Computed values

Task: estimate the HSE06 hybrid DFT result for CsCoFe2Cl8 (space group P-1).
Answer: sizes of the largest moments within atomic spheres (Fe) 4.05 μB, sizes of the largest moments within atomic spheres (Co) 2.67 μB and sizes of the largest moments within atomic spheres (Cl) 0.18 μB

Q: What does HSE06 hybrid DFT give for Ba2CaTaO6 (space group C2/m)?
A: The sizes of the largest moments within atomic spheres (O) is 0.23 μB.

Task: estimate the HSE06 hybrid DFT result for monoclinic O$_{12}$SrV$_{7}$ (space group C2/m, #12).
Answer: sizes of the largest moments within atomic spheres (V) 1.71 μB

Q: What does HSE06 hybrid DFT give for triclinic As$_{2}$CaFeO$_{10}$Zn (space group P$\bar{1}$, #2)?
A: The sizes of the largest moments within atomic spheres (Fe) is 4.00 μB and the sizes of the largest moments within atomic spheres (O) is 0.35 μB.

Task: estimate the HSE06 hybrid DFT result for hexagonal Ba$_{3}$MgO$_{9}$Pt$_{2}$ (space group P6$_{3}$/mmc, #194).
Answer: sizes of the largest moments within atomic spheres (Pt) 0.35 μB and sizes of the largest moments within atomic spheres (O) 0.24 μB

Task: estimate the HSE06 hybrid DFT result for trigonal GeInIrO$_{6}$ (space group P$\bar{3}$1c, #163).
Answer: sizes of the largest moments within atomic spheres (Ir) 0.88 μB and sizes of the largest moments within atomic spheres (O) 0.15 μB

Task: estimate the HSE06 hybrid DFT result for monoclinic Cl$_{8}$Fe$_{2}$SrTl (space group C2/m, #12).
Answer: sizes of the largest moments within atomic spheres (Fe) 4.06 μB and sizes of the largest moments within atomic spheres (Cl) 0.20 μB

Task: estimate the HSE06 hybrid DFT result for KBa2CeF8 (space group I-4m2).
Answer: sizes of the largest moments within atomic spheres (Ce) 0.95 μB

Task: estimate the HSE06 hybrid DFT result for monoclinic Ac$_{2}$MnNaO$_{6}$ (space group P2$_{1}$/c, #14).
Answer: sizes of the largest moments within atomic spheres (Mn) 2.73 μB and sizes of the largest moments within atomic spheres (O) 0.50 μB

Task: estimate the HSE06 hybrid DFT result for trigonal F$_{6}$FrZn$_{2}$ (space group P$\bar{3}$1m, #162).
Answer: sizes of the largest moments within atomic spheres (F) 0.20 μB and sizes of the largest moments within atomic spheres (Zn) 0.14 μB

Task: estimate the HSE06 hybrid DFT result for tetragonal CrF$_{6}$MgRb$_{2}$ (space group I4/mmm, #139).
Answer: sizes of the largest moments within atomic spheres (Cr) 3.15 μB

Q: What does HSE06 hybrid DFT give for cubic Ag$_{3}$O$_{12}$Rh$_{4}$Sr (space group Im$\bar{3}$, #204)?
A: The sizes of the largest moments within atomic spheres (Rh) is 0.50 μB.

Q: What does HSE06 hybrid DFT give for cubic F$_{6}$K$_{2}$MgNa (space group Fm$\bar{3}$m, #225)?
A: The sizes of the largest moments within atomic spheres (F) is 0.17 μB.

Task: estimate the HSE06 hybrid DFT result for rhombohedral AlO$_{6}$PdSr$_{2}$ (space group R$\bar{3}$m, #166).
Answer: sizes of the largest moments within atomic spheres (O) 0.37 μB and sizes of the largest moments within atomic spheres (Pd) 0.14 μB